Computed values

r2SCAN run on TiNb2C3 in Immm finished: formation energy from the elements = -0.8 eV atom⁻¹
r2SCAN run on TaNiB2 in Pnma, (100) surface, no spin finished: surface energy = 3.2 J m⁻²
HSE06 run on Rb2HgSnSe4 in I-42m finished: computed direct gap E_g^dir = 2.41 eV, computed E_g (with SOC) = 2.28 eV
r2SCAN, from the elastic constants run on GaLa3O6 in Cmc2_1 finished: longitudinal sound velocity v_l (polycrystalline average) = 5.53 km s⁻¹, polycrystalline transverse sound velocity = 2.77 km s⁻¹, elastic Debye temperature = 367 K
r2SCAN run on SeSi2 in Imma finished: ρ = 2.98 g/cm3, decomposition energy ΔE_d (compound minus competing phases) = 61 meV/atom
r2SCAN+U run on Ag2MnO4Zn in P2/c finished: maximum local magnetic moment = 2.71 μ_B, magnetization = 0.00 T, energy of the lowest non-ferromagnetic order relative to the ferromagnetic state = -3 meV per magnetic atom
r2SCAN run on GeMg3Rh3(01-12) surface in R-3m finished: surface energy = 1.6 J m⁻²
r2SCAN run on Ca2CdN in Cmcm finished: formation energy from the elements = -0.7 eV atom⁻¹